First-principles data

Ca2PbBr6 (space group P-31m), (10-11) surface, 9.0 Å film | MVS | ionisation energy: 7.34 eV
powellite (calcium molybdate), Ta_Ca, 1 out of 4 | PBEsol+DMFT | largest lasting magnetic moment of any d shell in the paramagnetic regime: 0.874 Bohr magnetons | maximum short-time (τ = 0) d-shell moment: 1.647 Bohr magnetons
Pt2PdGe4 (space group R-3m), (11-20) face, 9.9 Å thick | r2SCAN meta-GGA | work function: 4.75 eV
Sr2MgSO6 (space group Fm-3m), Ag_Mg, 1 out of 4 | r2SCAN meta-GGA | a-axis length: 7.625 Å | average distance from the impurity site to the 6 nearest atoms: 2.206 Å | change in cell volume per atom: 3.869 %
ScHCl (space group R-3m), ultrathin sheet, 2 layers thick | rVV10 | electronic DOS in a window of about ±0.2 eV centered on the Fermi energy: 0.223 states/eV per atom
MnMoP2 (space group P63/mmc) | MACE-MPA-0 (machine-learned potential) | formation enthalpy: -0.62 eV/atom
Y4AsP2Sb (space group Cmmm) | vdW-DF-C09 (remark: doubtful: it includes the strain energy of another functional's geometry) | ΔE_mix vs. Cmmm Y4As3Sb and Cmmm Y4P3Sb: 17.32 meV/atom
WMo3P6SbAs (space group Cm) | GAM | average volume per atom: 14.9 Å^3/atom
Ac2CoCuO6 (space group C2/m), Va_Co (q = 0), 40-atom simulation cell | HSE06 hybrid DFT | largest on-site spin moment: 1.288 Bohr magnetons
RbP2H3O6 (space group P-1), Si_P (site 2 of 2), 1 out of 4 | r2SCAN meta-GGA | a-axis length: 7.291 Å | cell length b: 7.393 Å | cell length c: 7.565 Å | average distance from the impurity site to the 3 nearest atoms: 1.597 Å | change in cell volume per atom: 0.895 %
PuOsB4 (space group Cmmm), (010) face, 9.4 Å thick | optPBE-vdW (remark: not the ground state) | electronic DOS in a window of about ±0.2 eV centered on the Fermi energy: 0.985 states/eV per atom | DOS spin polarization near EF: 77.08 % | largest on-site spin moment: 4.643 Bohr magnetons
RuPt (space group P4/mmm), O_i (q = 0), Pt-rich environment, 32 atoms per supercell | DFT (PBEsol) | defect formation enthalpy ΔHf: 1.99 eV
AuGaBrI3 (space group P1), ultrathin sheet, 1L | TASK | directionally averaged hole effective mass (harmonic mean): 1.215 mₑ
V5Cr4Zn (space group P4/mmm), (101) face, 11.4 Å thick | DFT (PBEsol) | surface energy: 3.15 J m⁻²
TaWS3Se, ultrathin sheet | HSE06 hybrid DFT (remark: doubtful) | work function: 5.71 eV
YSc3In2N6 (space group P2/m), Va_Sc (q = 0) (site 1 of 2), 24-atom simulation cell | v2-sregTM (remark: doubtful: the moment doesn't fit the electron count, so bands are partly filled on this k-mesh) | theoretical largest gap near EF: 1.243 eV | theoretical gap between the highest occupied and lowest unoccupied levels: 0.000 eV
Ta2NbO6 (space group P42/mnm), Fe_Nb, 1 out of 4 | PBEsol+DMFT | largest lasting magnetic moment of any d shell in the paramagnetic regime: 3.904 Bohr magnetons | maximum short-time (τ = 0) d-shell moment: 3.943 Bohr magnetons
ScZnIn (space group P63mc), neutral Zn interstitial, 36-atom cell, from the pure elements | MACE-MPA-0 (machine-learned potential) | defect formation enthalpy ΔHf: 1.13 eV
Nb5W2 (space group I4/mmm), (100) face, 4.8 Å thick | HISS (remark: doubtful: it includes the strain energy of another functional's geometry) | surface energy: 3.06 J m⁻²
MnRhSb (space group F-43m), Si substituting for Sb, 1 in 8 | r2SCAN meta-GGA | electronic DOS in a window of about ±0.4 eV centered on the Fermi energy: 0.583 states/eV per atom | DOS spin polarization near EF: 1.23 % | total magnetization of the cell: 29.4 Bohr magnetons | largest on-site spin moment: 4.239 Bohr magnetons
Rb2PtH4 (space group P42/mnm), Va_Rb (q = 0), relative to the pure elements, supercell of 56 atoms | r2SCAN meta-GGA | defect formation enthalpy ΔHf: 4.15 eV
MnC2O6 (space group R-3), ultrathin sheet, 1L | DFT-LDA | ionisation energy: 8.09 eV
Ag2GeSbS4 (space group Pmn21), (010) face, 12.0 Å thick | DFT (PBEsol) | theoretical bandgap: 0.00 eV
ZnIn2SeS3 (space group Cm) | DFT (PBEsol) | average volume per atom: 24.2 Å^3/atom